Simulation summary

When the transition state for the gas-phase ligand-exchange reaction WH<sub>2</sub>(O)Cl<sub>2</sub> + SiH<sub>4</sub> → WH<sub>3</sub>(O)Cl + SiH<sub>3</sub>Cl (singlet-state reaction) is calculated with ωB97X-V, the d(W–Cl) of the breaking bond is 2.50 Å, the order of the breaking tungsten-chlorine bond from Mayer analysis is 0.55, the d(Si–H) of the breaking bond is 1.75 Å, the order of the breaking silicon-hydrogen bond from Mayer analysis is 0.38, the W-H distance (forming bond) is 1.78 Å and the forming-bond W-H Mayer BO is 0.53.

We ran ωB97X-D3(BJ) on an intermediate of the gas-phase protolysis W(NH2)3Cl3 + NH3 → W(NH2)4Cl2 + HCl (singlet, whose only reacting bonds are the old H-N and the new W-N) and found that its scissile W–Cl bond distance is 3.89 Å, its Mayer bond order of the W–Cl bond broken in the reaction is 0.09, its scissile H–N bond distance is 1.04 Å, its Mayer bond order of the H–N bond broken in the reaction is 0.87, its W-N internuclear distance for the bond formed in going from reactants to products is 2.25 Å and its Mayer bond order (MBO) of the W–N bond created during the reaction is 0.57.